First-principles data

Crystal	Space group	System	Method	Remark	Work function φ [eV]
cubic Ti3Ga	Pm-3m	(111)-oriented surface, d_slab = 13.7 Å	HISS	-	4.32
TiBi2	Fddd	(100) surface, 5.7 Å film	DFT-HSE06	-	4.38
tetragonal LaNi2BiSb	P4/nmm	(100)-oriented surface, d_slab = 6.8 Å	MS-PBEl	-	3.80
orthorhombic Lu2Pt	Pnma	(010)-oriented surface, d_slab = 6.9 Å	DFT-r2SCAN	-	3.41
cubic Ni4AgS8	F-43m	(001)-oriented surface, d_slab = 9.6 Å	DFT-r2SCAN	-	5.64
tetragonal Ti8In	I4/mmm	(001)-oriented surface, d_slab = 3.9 Å	vdW-DF-C09	-	3.20
La2Pd6Al	-	(10-10) film, about 10 Å thick (on the ordered crystal's own axes), with Y for the outermost La	DFT-HSE06	-	3.50
CaLaCo4As4	P4/mmm	(101) surface, 3.7 Å film	DFT-HSE06	doubtful	4.52
rhombohedral Ce2SeF4	R-3m	(10-11)-oriented surface, d_slab = 7.0 Å	DFT-PBEsol	-	4.82
rhombohedral Ta6Ru7	R-3m	(10-11)-oriented surface, d_slab = 8.7 Å	DFT-r2SCAN	-	4.11
MgTaIrZn	F-43m	(110) surface, 13.3 Å film	DFT-r2SCAN	-	4.39
BaSnCuSe3	P21/m	(001) surface, 8.6 Å film	DFT-PBEsol	-	4.78
MnP-type PdSi	Pnma	(110) surface, 5.8 Å film	r2SCAN+SOC	-	4.77
rhombohedral TiCoAl2	R3m	(11-20)-oriented surface, d_slab = 8.5 Å	DFT-PBEsol	-	3.58
W2Co3Ni3	R32	(10-10) surface, 9.7 Å film	DFT-r2SCAN	-	4.71
BaLa3	-	(11-20) film, about 11 Å thick, with Sr for the outermost Ba	HSE12s	-	2.76
orthorhombic Mn3Fe4Co2Ni	Pmmm	(110)-oriented surface, d_slab = 8.0 Å	DFT-r2SCAN	doubtful	4.99
TaNb2W2Mo	-	slab model of the (100) surface, ~10 Å thick, indexed on the ordered crystal's axes, outermost Mo replaced by Al	EV93	-	3.29
monoclinic PbCdSn2Te4	C2/m	(010)-oriented surface, d_slab = 6.6 Å	r2SCAN+rVV10	doubtful	4.45
tetragonal MgTaGe	P4/nmm	(100)-oriented surface, d_slab = 11.9 Å	DFT (LDA)	-	4.38
orthorhombic Ba2AuSe	Cmcm	(100)-oriented surface, d_slab = 11.3 Å	DFT-PBEsol	-	2.49
monoclinic CoNi2Si6	C2/m	(100)-oriented surface, d_slab = 7.6 Å	r2SCAN+rVV10	-	5.03
tetragonal Y3Pd2	P4/mbm	(100)-oriented surface, d_slab = 15.4 Å	MS-PBEl	-	3.21
hexagonal CeSn	P63/mmc	(10-10)-oriented surface, d_slab = 15.1 Å	DFT-r2SCAN	-	4.30